Calculated properties

| formula | case | functional | remark | result |
|---|---|---|---|---|
| OH-terminated m-ZrO2(-111) (4.5 bridging OH nm⁻²) | surface O atom (bonded to H and Zr; accepting an H bond from O; 0.3 Å above the adsorbate-free surface's top heavy atom) beside intact adsorbed H2O, adsorption density 0.75 nm⁻² | PBEsol ΔSCF on r²SCAN+rVV10 geometries | its lab check passed, but had no case like this; a bond of the surface opens | core-level O 1s binding energy (from the vacuum level of the adsorbate-free surface, calibrated to one measured line) 535.98 eV; core-level O 1s binding-energy shift (relative to the substrate's own line) 1.15 eV |
| bare (001) surface of monoclinic HfO2 | surface O atom (bonded to 2 Hf, and to Ga of the adsorbate; level with the adsorbate-free surface's top heavy atom) beside intact adsorbed GaEt3, adsorption density 0.95 nm⁻² | r²SCAN ΔSCF on r²SCAN+rVV10 geometries | its lab check passed, but had no case like this; the surface is metastable, as it has a lower form | core-level O 1s binding energy (from the vacuum level of the adsorbate-free surface, calibrated to one measured line) 535.68 eV; core-level O 1s binding-energy shift (relative to the substrate's own line) -0.37 eV; initial-state part of the O 1s shift (relative to the substrate's own line) -0.36 eV; final-state (screening) part of the O 1s shift (relative to the substrate's own line) -0.01 eV |
| amorphous SiO2 with a surface OH density of 4.1 nm⁻² | surface O atom (bonded to H and Si, and to Nb of the adsorbate; level with the adsorbate-free surface's top heavy atom) beside the adsorbed product of the step O-H* + O-NbF4* → (O)2NbF3* + HF (earlier: NbF5 monomer binds at O-H and loses F as HF), adsorption density 0.69 nm⁻² | PBEsol ΔSCF on r²SCAN+rVV10 geometries | its lab check passed, but had no case like this; one small patch, and a learned potential made the glass; the surface is metastable, as it has a lower form; the product may have lower forms | core-level O 1s binding energy (from the vacuum level of the adsorbate-free surface, calibrated to one measured line) 539.94 eV; core-level O 1s binding-energy shift (relative to the substrate's own line) 1.78 eV |
| ZnO(10-10) (wurtzite), hydroxylated, with 3.0 terminal OH/nm², 3.0 bridging OH/nm² and 3.0 H2O/nm² | surface O atom (bonded to H and Zn, and to Hf of the adsorbate; donating an H bond to O; 0.1 Å below the adsorbate-free surface's top heavy atom) beside the adsorbed product of the step O-H* + Hf(NMe2)4 → O-Hf(NMe2)3* + HNMe2, adsorption density 0.75 nm⁻² | PBEsol ΔSCF on r²SCAN+rVV10 geometries | its lab check passed, but had no case like this; the product may have lower forms | core-level O 1s binding energy (from the vacuum level of the adsorbate-free surface, calibrated to one measured line) 535.53 eV; core-level O 1s binding-energy shift (relative to the substrate's own line) 0.48 eV |